First-principles data

Calculations on a-In-Ga-O (In:Ga = 1:1) containing an O_i defect (at a site where it rests at charge 0 as a peroxide ion, with O bonded to Ga at 1.96 Å, Ga at 2.01 Å, and O bonded to Ga at 1.89 Å) with HSE06 (relaxed in HSE06) (remark: a learned potential made the glass; not checked against measurements, and a related check on crystals missed; one site in one model) yield an effective correlation energy U of -0.59 eV.

Calculations on an unsupported 5-cation-layer Hf₀.₅Zr₀.₅O₂ (101) slab cleaved from the tetragonal P42/nmc phase (indexed on a 3.6 × 3.6 × 5.2 Å cell, Hf and Zr in alternate planes, at +1.5% biaxial strain, bare) with r2SCAN+rVV10 (remark: not checked against measurements) yield an energy of the equally strained crystal that it was cut from relative to the bulk monoclinic (P21/c) phase without strain of 105.0 meV per cation.